First-principles data

r2SCAN+U run on Ba2Fe3O8 (space group P-1) finished: band gap pressure coefficient = -5.8 meV/GPa, calculated change in band gap per unit volumetric strain = 0.51 eV, calculated hydrostatic deformation potential of the lowest direct gap (dE/d ln V) = 0.36 eV, d ln μ/d ln V of the magnetic moment μ = 0.22
r²SCAN run on D019 WIr3 (space group P63/mmc) finished: lowest of the three principal unscreened plasma energies = 4.82 eV, ħω of the lowest plasmon = 13.86 eV
r²SCAN run on Mg3As2 (space group Ia-3), at 600 K finished: upper cut-off frequency enclosing 50% of the integrated spectral thermal conductivity κ(ω) = 41 cm⁻¹, upper cut-off frequency enclosing 90% of the integrated spectral thermal conductivity κ(ω) = 101 cm⁻¹
r²SCAN run on Al4CO4 (space group Cmc2_1) (remark: signs depend on the cell's orientation) finished: ionic Pockels coefficient r51 = -0.09 pm/V, ionic Pockels coefficient r13 = -0.46 pm/V, ionic Pockels coefficient r42 = 0.04 pm/V